Relaxed structures from a DFT study of the reaction N-H* + AlHMe2 → N-AlMe2* + H2 (first ligand exchange) on β-Si3N4(0001) with 6.0 NH2 and 6.0 NH per nm²

They can include metastable forms, forms that only their symmetry keeps from distorting, and reference structures, such as a clean host or a free molecule. Many lattices were held, and may come from another functional. Learned potentials proposed many of the starting structures, and made any amorphous part.

A slab (1 Al, 2 C, 50 H, 69 N and 45 Si atoms), relaxed in r2SCAN+rVV10 with the first 60 atoms held:
167
Lattice="13.1581 0 0 -6.5791 11.3953 0 0 0 25" pbc="T T F"
H 10.907 0.976 6
H 6.859 1.361 6
H 1.971 1.461 6
H 4.328 4.775 6
H 0.28 5.159 6
H 8.55 5.26 6
H -2.251 8.573 6
H 6.859 8.958 6
H 1.971 9.058 6
H 4.546 1.866 6.36
H -0.657 2.727 6.36
H 9.269 3.005 6.359
H -2.033 5.664 6.36
H 5.922 6.525 6.36
H 2.689 6.803 6.359
H 4.546 9.463 6.36
H -0.657 10.323 6.36
H -3.89 10.602 6.359
N 8.772 0 7.197
Si 10.487 0.212 7.197
Si 7.731 1.379 7.197
Si 1.52 2.207 7.197
N -0.203 2.392 7.197
N 4.609 2.426 7.197
N 8.752 2.779 7.197
N 2.193 3.798 7.197
Si 3.908 4.011 7.197
Si 1.152 5.177 7.197
Si 8.099 6.006 7.197
N -1.97 6.225 7.197
N 6.376 6.191 7.197
N 2.173 6.577 7.197
N -4.386 7.597 7.197
Si -2.672 7.809 7.197
Si 7.731 8.975 7.197
Si 1.52 9.804 7.197
N -0.203 9.989 7.197
N 4.609 10.023 7.197
N -4.406 10.375 7.197
N 4.386 0 8.649
N 10.985 1.02 8.649
N 1.97 1.372 8.649
N 6.783 1.406 8.649
Si 5.059 1.591 8.649
Si -1.152 2.42 8.649
Si 9.251 3.586 8.649
N -2.193 3.799 8.649
N 4.406 4.818 8.649
N 0.203 5.205 8.649
N 8.549 5.171 8.649
Si -1.52 5.389 8.649
Si 5.427 6.218 8.649
Si 2.672 7.384 8.649
N 4.386 7.597 8.649
N -2.173 8.617 8.649
N 1.97 8.969 8.649
N 6.782 9.003 8.649
Si 5.059 9.188 8.649
Si -1.152 10.017 8.649
Si -3.908 11.183 8.649
Si 10.493 0.2 10.102
Si 7.739 1.389 10.102
Si 1.505 2.208 10.101
N -0.22 2.391 10.094
N 4.617 2.413 10.093
N 8.76 2.791 10.094
N 2.193 3.799 10.133
Si 3.914 3.998 10.101
Si 1.159 5.19 10.102
Si 8.086 6.006 10.102
N -1.962 6.211 10.094
N 6.361 6.19 10.094
N 2.181 6.591 10.093
N -4.386 7.597 10.133
Si -2.664 7.797 10.102
Si 7.739 8.987 10.1
Si 1.505 9.802 10.107
N -0.219 9.989 10.093
N 4.618 10.01 10.093
N -4.4 10.389 10.093
N 2.193 11.393 10.134
N 4.383 0.001 11.64
N 10.993 0.998 11.558
N 1.948 1.375 11.556
N 6.795 1.422 11.555
Si 5.076 1.586 11.553
Si -1.164 2.407 11.556
Si 9.245 3.6 11.556
N 10.964 3.797 11.646
N 4.414 4.799 11.555
N 0.215 5.221 11.557
N 8.53 5.173 11.556
Si -1.506 5.384 11.555
Si 5.418 6.206 11.554
Si 2.669 7.402 11.551
N 4.388 7.597 11.645
N -2.167 8.6 11.555
N 1.944 8.971 11.566
N 6.796 9.018 11.555
Si 5.076 9.183 11.551
Si -1.165 10.008 11.552
Si -3.913 11.199 11.554
N -0.156 2.428 12.936
N 4.559 2.447 12.935
N 8.755 2.722 12.937
N -2.021 6.248 12.936
N 6.422 6.223 12.936
N 2.202 6.502 12.931
N -0.164 10.036 12.932
N 4.553 10.045 12.932
N -4.4 10.32 12.937
Si 10.472 0.227 13.021
Si 7.721 1.362 13.021
Si 1.537 2.207 13.018
Si 3.899 4.019 13.015
Si 1.147 5.155 13.016
Si 8.117 6.007 13.019
Si -2.68 7.823 13.018
Si 7.726 8.96 13.016
Si 1.526 9.809 13.04
N 8.771 0.001 13.19
N 2.195 3.795 13.183
N -4.386 7.597 13.185
H 4.136 1.813 13.614
H 9.514 2.675 13.619
H -0.493 3.109 13.617
H -2.441 5.615 13.618
H 2.987 6.401 13.579
H 6.084 6.904 13.618
H 4.153 9.401 13.612
H -3.638 10.269 13.615
H -0.509 10.713 13.613
H 1.833 7.92 14.217
N 10.936 1.123 14.419
N 6.708 1.299 14.417
N 2.098 1.372 14.423
N 4.342 4.926 14.42
N 0.148 5.105 14.424
N 8.675 5.173 14.425
N -2.231 8.725 14.421
N 1.964 8.913 14.437
N 6.717 8.903 14.424
H 1.795 0.416 14.547
H 11.916 1.351 14.524
H 6.037 2.045 14.542
H 5.325 5.132 14.543
H -0.522 5.854 14.537
H -1.247 8.937 14.53
H 6.077 9.679 14.54
H 8.369 4.218 14.553
H 10.522 0.821 15.29
H 7.175 1.065 15.283
H 2.024 1.901 15.282
H 3.925 4.589 15.278
H 0.653 4.932 15.284
H 8.607 5.704 15.283
H -2.634 8.385 15.284
H 7.227 8.721 15.28
Al 2.315 9.151 16.162
H 8.805 0.345 16.319
H 3.014 6.736 16.56
C 2.432 10.912 17.002
C 2.56 7.509 17.191
H 3.423 11.085 17.44
H 1.598 7.111 17.536
H 1.724 10.992 17.836
H 3.186 7.628 18.081
